First-principles data

Ge$_3$Sb$_2$S$_3$Te$_3$ in #8 / LDA (remark: doubtful: it includes the strain energy of another functional's geometry) / energy of formation -0.11 eV/atom
InGaO$_3$ in #155 / PBE / energy of formation -1.65 eV/atom
SnPbSeTe in #119 / MS2 (remark: doubtful: it includes the strain energy of another functional's geometry) / energy of formation -0.35 eV/atom
Na$_2$TaNbO$_6$ in #146 / LDA (remark: doubtful: it includes the strain energy of another functional's geometry) / energy of formation -2.90 eV/atom
Bi$_3$Se$_4$ in #166, sheet, 1 layer / PET-MAD-S 1.6 (machine-learned potential) (remark: doubtful: it includes the strain energy of another functional's geometry) / energy of formation -0.33 eV/atom
ScInGa$_2$O$_6$ in #146 / LDA / energy of formation -2.53 eV/atom
Mg$_2$ZnO$_3$ in #71 / PBE / energy of formation -2.26 eV/atom
beta-GaSe in P63/mmc, sheet, 1 layer / PBE+D3 (remark: doubtful: it includes the strain energy of another functional's geometry) / energy of formation -0.54 eV/atom
Co2TiSnO6 in R3 / LDA (remark: doubtful: it includes the strain energy of another functional's geometry) / energy of formation -1.89 eV/atom
Mg$_2$TiGeO$_6$ in #146 / LDA / energy of formation -2.95 eV/atom
Cs$_3$SbAsI$_9$ in #156 / r2SCAN / energy of formation -1.14 eV/atom
CsK$_3$Ta$_2$Cl$_{12}$ in #115 / PBE / energy of formation -1.63 eV/atom